Calculated properties

Formula, Case, Theory, Remark, Result
amorphous Si3N4 with 4.3 NH2 and 4.3 NH per nm², "band of the antisymmetric C-H stretch of CH3 bonded to Si (6 modes per cell) at the reacting site after the step N-H* + SiMe3(NMe2) → N-SiMe3* + HNMe2, 1.2 nm² cell", PBEsol, "such values missed their lab check in r2SCAN+rVV10; one small patch, and a learned potential made the glass; the product may have lower forms", intensity-weighted ⟨ν̃_harm⟩ 3025 cm-1
4H-SiC, "scandium-magnesium pair (Sc_{Si}–Mg_{Si}), 4H polytype, charge -1, Cs symmetry, local vibrational mode: the 3rd highest of 3, mostly of atoms other than the defect's Mg, in a phonon gap", HSE06 at r²SCAN's lattice, "its lab check passed, but had no case like this; the ground state's spin is unsure", wave number within the harmonic approximation 653 cm-1
α-cristobalite SiO₂(101) surface with 4.9 single silanol groups per nm², "band of the Si-O stretch of OH bonded to Si and Zr (one mode per cell) at the reacting site after the step Zr-O-H* + HfCl4 → Zr-O-HfCl3* + HCl (earlier: ZrCl4 binds at O-H and loses Cl as HCl, then H2O replaces the grafted group's Cl with OH, releasing HCl (three times)), 1.6 nm² supercell", r²SCAN+rVV10, "such values missed their lab check in r2SCAN+rVV10; the product may have lower forms; less sure, as it couples to atoms that were held", wave number (harmonic) 823 cm-1; harmonic wavenumber ν̃ of the deuterated analogue (D instead of H) 794 cm-1
hydroxylated monoclinic HfO₂(1̄11) slab carrying 2.3 bridging and 2.3 terminal OH groups per square nanometer, "band of the bend of OH bonded to two Hf (the 2nd highest in wavenumber of 6 such; one mode per cell) at the reacting site after the step O-H* + TaCl5 → O-TaCl4* + HCl, 1.3 nm² supercell", PBEsol, such values missed their lab check in r2SCAN+rVV10; the product may have lower forms, wave number (harmonic) 1093 cm-1
hydroxylated α-Al₂O₃(0001) with a bridging OH density of 15.3 nm⁻², "band of the O-H stretch of OH bonded to two Al (the lower in wavenumber of 2 such; one mode per cell) at the reacting site before the step O-H* + SiPh(OMe)3 → O-SiPh(OMe)2* + MeOH, 1.4 nm² supercell", PBEsol, such values missed their lab check in r2SCAN+rVV10, wave number (harmonic) 3674 cm-1